{"compound": "hcp Re", "system": "+3% biaxial strain in the (11-20) plane", "method": "r²SCAN", "electronic density of states near the Fermi level (within about 0.2 eV) [states/eV per atom]": 0.796, "energy difference ΔE with respect to the unstrained lattice [meV per atom]": 55.33, "average of the two in-plane principal stresses (tension taken as positive) [GPa]": 19.16}
{"compound": "indium aluminum antimonide InAl4Sb5", "space_group": "R3m, no. 160", "method": "PBE0", "computed energy gap [eV]": 2.17}
{"compound": "C16 NiZr2", "space_group": "I4/mcm, no. 140", "system": "+1.6% biaxial strain in the (001) plane", "method": "TPSS", "electronic density of states near the Fermi level (within about 0.2 eV) [states/eV per atom]": 1.133}
{"compound": "tantalum vanadium oxide TaV2O6", "space_group": "P42nm, no. 102", "method": "PBE+U", "total magnetic moment per atom [Bohr magnetons per atom]": 0.33}
{"compound": "lithium manganese fluoride Li2MnF6", "space_group": "P-3m1, no. 164", "method": "GGA-PBEsol", "remark": "doubtful", "hole effective mass m_h* harmonically averaged over directions [m₀]": 5.537}
{"compound": "barium titanium tin oxide Ba2TiSnO6", "space_group": "P4/mmm, no. 123", "method": "GGA-PBE", "average volume per atom [Å^3/atom]": 13.9}
{"compound": "scandium aluminum nitride Sc3AlN4", "space_group": "P-43m, no. 215", "system": "-1.5% uniaxial strain along [110]", "method": "GGA-PBEsol", "frequency of the lowest Γ-point optical mode (negative values denote imaginary frequencies) [cm-1]": 214.9}
{"compound": "hexagonal Rb3Sb", "system": "-4.5% uniaxial strain along [1-100], other dimensions held", "method": "PBE0@PBE", "remark": "doubtful: the step to a band edge, which was taken from another method's bands, may not hold here", "computed energy gap [eV]": 1.29, "experiment": "unstrained Rb3Sb (β, Fm-3m): band gap 1.0 eV"}
{"compound": "lead tin niobium oxide Pb2SnNbO6", "space_group": "P4/mmm, no. 123", "method": "SevenNet-l3i5 (machine-learned potential)", "average volume per atom [Å^3/atom]": 14.0}
{"compound": "tetragonal BH4Na", "space_group": "P42/nmc, no. 137", "system": "started as P42/nmc", "method": "LDA", "computed minimum vertical band gap [eV]": 5.807}
{"compound": "Hf-Mn-Co compound HfMnCo", "space_group": "Imma, no. 74", "method": "SevenNet-0 (machine-learned potential)", "remark": "not the ground state", "K_0 [GPa]": 141}
{"compound": "InGaSn2O6", "space_group": "R3", "method": "GGA-PBE", "computed minimum vertical band gap [eV]": 1.489}